Crystal, Functional, Remark, Reaction energy from total electronic energies [eV], "Gibbs reaction energy at 200 °C, all gases at 1 bar each [eV]", "Gibbs reaction energy at 300 °C, all gases at 1 bar each [eV]", "Gibbs reaction energy at 400 °C, all gases at 1 bar each [eV]"
reaction Co(CO)3(NO)(g) + 4 SiH3Cl(g) → CoSi2(s) + 2 SiCl2(g) + 3 CO(g) + 6 H2(g) + NO(g), r2SCAN+rVV10//rev-vdW-DF2, "this method missed its lab check, putting depositions too far uphill", 5.32, 0.71, -0.15, -1.01